Simulation summary

crystal; symmetry; case; theory; lowest optical phonon at the zone centre (negative if imaginary) [cm⁻¹]
tetragonal ZrSn₂; I4/mcm, no. 140; -; PBEsol; 53.95
tetragonal La₃RuZn₂; P4/mmm, no. 123; -; MACE-MPA-0 (machine-learned potential); 24.23
ScAu4; I4/m; -; PBEsol; 78.04
trigonal Hf₂SnS₂Se₄; P3m1, no. 156; +3% biaxial strain in the (0001) plane, other dimensions held; r2SCAN+D3(BJ); 15.08